{"compound": "the gas-phase reaction Mo(Me-amd)3 + H2 → MoH(Me-amd)2 + HMe-amd", "system": "Me-amd: N,N'-dimethylacetamidinato", "method": "transition-state theory on PBE0-D3(BJ)", "remark": "not checked against measurements; oxidative addition wasn't searched", "log10 of the pseudo-first-order rate constant in s⁻¹ at 100 Pa of co-reactant and 200 °C": -12.0, "log10 of the pseudo-first-order rate constant in s⁻¹ at 100 Pa of co-reactant and 300 °C": -9.2, "log10 of the pseudo-first-order rate constant in s⁻¹ at 100 Pa of co-reactant and 400 °C": -7.2}
{"compound": "gas-phase reaction TaMe5 + HF → TaMe4F + CH4", "method": "transition-state theory on ωB97M-V//PBE0-D3(BJ)", "remark": "not checked against measurements; the reactants first form a complex; the barrier from the reactants' complex may be much higher", "log10 of the pseudo-first-order rate constant in s⁻¹ at 100 Pa of co-reactant and 200 °C": 3.2, "log10 of the pseudo-first-order rate constant in s⁻¹ at 100 Pa of co-reactant and 300 °C": 3.1, "log10 of the pseudo-first-order rate constant in s⁻¹ at 100 Pa of co-reactant and 400 °C": 3.0}